Computed values

At the PBE level, face-centered cubic nickel (NSP calculation) (remark: doubtful: it includes the strain energy of another functional's geometry) shows an energy relative to the ferromagnetic start of 60.30 meV per Ni atom.

At the r²SCAN level, NiWO₄ (nickel tungsten oxide) (P2/c, No. 13) (NSP calculation) shows an energy relative to the ferromagnetic start of 1335 meV per Ni atom.

At the r²SCAN level, ZnNi2O4 (Fd-3m) (no spin) (remark: doubtful: it includes the strain energy of another functional's geometry) shows an energy relative to the ferromagnetic start of 378.2 meV per Ni atom.